Computed values

We ran r2SCAN on a neutral native Ca interstitial in SrCa2Pt [#62] (32 atoms per supercell, pure elements as reference) and found that its formation energy is 2.1 eV.
We ran r2SCAN on a neutral Nb vacancy in Ba3Nb4O12 [#229] (38 atoms per supercell, pure elements as reference) and found that its formation energy is 7.8 eV.